Computed values

formula & case & functional & imaginary frequency ν‡ (absolute value) [cm⁻¹] & Hirshfeld charge of the first reactant fragment [e] \\
\hline
TS of the addition channel leading to W(SiH$_2$ClO)ClF$_4$ in the gas-phase reaction of WOF$_4$ with SiH$_2$Cl$_2$ & singlet-state reaction & ωB97X-D3(BJ) & 178 & -0.04 \\